MgO, Sn substituting for Mg (Sn_Mg), charge +1, spin 1/2, about Oh symmetry, nucleus: Mg with 6 O at 2.09 to 2.11 Å, 5.96 Å from the atom with the most spin, mean of 12 alike | hybrid DFT (HSE06) (remark: this charge is never the stable one; the isotropic part lacks core polarization) | ²⁵Mg A-tensor eigenvalue closest to zero -0.56 MHz | intermediate-magnitude principal value of the ²⁵Mg hyperfine tensor -0.57 MHz | largest-magnitude ²⁵Mg A-tensor eigenvalue -0.63 MHz